Calculated properties

r²SCAN+rVV10 predicts that the (101̄) surface of BaAl₂Te₄ (space group P2/m) has a surface energy of 0.5 J/m2.

r²SCAN+U gives La16Ni7VO24F16 (space group P1) a volume of 14 Å³/atom.

PBEsol predicts that Ru₂Ga₅Ge (space group Pnnm) has a density of 7.48 g/cm³, an energy above competing phases of 54 meV/atom and a states at Fermi level of 0.74 per eV per atom.

r²SCAN+rVV10 predicts that CaYGaSe₄ (space group Pnma) has a volume of 28 Å³/atom.

r²SCAN gives InPaO₄ (space group P2/c) a formation energy of -3.0 eV/atom.

r²SCAN predicts that Cu₈Al (space group P3̄1m) has a bulk modulus of 155 GPa.

HSE06 predicts that Ca₄(CN₂)N₂ (space group P1̄) has a theoretical least direct gap of 2.85 eV and a density of 2.64 g/cm³.

r²SCAN+rVV10 gives CsLa₂PS₂ (space group P6₃/mmc) a volume of 31 Å³/atom.

r²SCAN gives CaZr(AsO₄)(PO₄) (space group I4̄m2) a formation energy of -2.7 eV/atom.

r²SCAN predicts that Na₂BaNiAl₂₀TiO₃₅ (space group P1̄) has a magnetic moment of 0.0 μB/atom.

r²SCAN gives Ti₂V₂Mo₆ZnGe₃C₈ (space group Cm) a bulk modulus of 231 GPa.

the study of a defect (r²SCAN+rVV10, along one configuration coordinate) gives Be on Al's site in MgAl2Te2S2 (space group P-3m1) a defect's Huang-Rhys factor of 6.7 and a room-temperature width of the acceptor's emission band of 0.33 eV.

HSE06 gives BiScO₄ (space group I4₁md) a theoretical least direct gap of 1.36 eV.

r²SCAN+rVV10 predicts that the (101) surface of PtAg₂ (space group Immm) has a surface energy of 1.4 J/m2.

BEEF-vdW predicts that KW7N12 (space group P-31m) has a formation energy of -0.2 eV/atom.

r²SCAN gives the (110) surface of GdCuHg₁₀Se₄S₈ (space group P1) a surface energy of 0.3 J/m2.

DD-RSH-CAM with spin-orbit coupling gives bismuth tungsten oxide (space group C2/m) a theoretical band gap of 3.6 eV.

r²SCAN gives the (110) surface of Ca₂Bi₂O₇ (space group Pnma) an ionization potential of 6.8 eV.

r²SCAN+rVV10 gives NbMo₂O₈ (space group P2₁/m) (remark: the magnetic order is undecided) a largest atomic moment of 0.34 μB, a magnetisation of 0.00 T, a size of the spin polarisation at Fermi level of 0.00 % and a lead of parallel spins over the best other order of -4 meV per magnetic atom.

r²SCAN gives CoRuAu (space group P3m1) a density of 13.88 g/cm³, an energy above competing phases of 200 meV/atom, a cohesive energy of 4.61 eV/atom and a states at Fermi level of 0.84 per eV per atom.

PBE0 gives Al₄P₂I₃Br₃ (space group I4̄) a theoretical least direct gap of 3.84 eV, a density of 3.53 g/cm³ and an energy above competing phases of 63 meV/atom.

r²SCAN+rVV10 gives Rb₃SnBr₆ (space group R3̄) a density of 3.68 g/cm³, an energy above competing phases of 46 meV/atom and a cohesive energy of 2.98 eV/atom.

r²SCAN+rVV10 gives AgSb₂Se₆ (space group P3̄1m) a theoretical band gap of 0.0 eV.

RPA, on RPBE's structures gives the (0001) surface of Ti2TaAu2C2 (space group R-3m) (sites: 1) an adsorption energy of H in the RPA of 0.45 eV, an adsorption energy of OH in the RPA of 0.43 eV and an adsorption energy of H less that of OH in the RPA of 0.02 eV.